formula & system & functional & remark & barrier height ΔE‡ [eV] & E$_a$,rev (from adsorbed products) [eV] & effective barrier with desorption included (largest climb from any state to a later one along the reaction path) [eV] \\
\hline
amorphous SiO$_2$ with a surface OH density of 4.1 nm⁻² & reaction O-H* + O-Al(OMe)2* → (O)2Al(OMe)* + MeOH (later ligand exchange; following O-H* + Al(OMe)3 → O-Al(OMe)2* + MeOH; the grafted Al is bonded to one O and one OH of the surface), 1.45 nm² cell & RPBE//r²SCAN+rVV10 & r2SCAN+rVV10 missed its lab check on barriers; one patch of a glass that a learned potential made & 0.10 & 0.26 & 1.35 \\